Calculated properties

Calculations on B on Si's site next to interstitial Co in diamond cubic Si in Fd-3m (charge 0, spin 1, about C3v symmetry, nucleus: Co with 1 B at 2.17 Å and 9 Si at 2.44 to 2.79 Å, part of the defect and with the most spin) with PBEsol on HSE06 geometries (remark: transition-metal guests' couplings missed their lab check; the orbital term is left out, and may be large) yield a ⁵⁹Co isotropic hyperfine parameter a of -93.9 MHz and a ⁵⁹Co dipolar hyperfine term A_dip (A_∥ = A_iso + 2A_dip) of 8.30 MHz. With r2SCAN with semicore states, we obtain for an O atom (bonded to 3 In and 1 Ga at 2.02 to 2.29 Å) in InGaZnO4 with an amorphous structure (quenched sample no. 4, free of defects) (remark: such values missed their lab check; a learned potential made the glass) a ¹⁷O quadrupole coupling constant (C_Q) of -1.35 MHz.